| compound | space group | case | theory | calculated largest gap near E_F [eV] | calculated gap between the highest occupied and lowest unoccupied levels [eV] |
|---|---|---|---|---|---|
| As2O3 | - | sheet | HSE12 | 5.471 | 5.471 |
| InAuTe2 | Pbcn, #60 | - | rVV10 | 0.754 | 0.754 |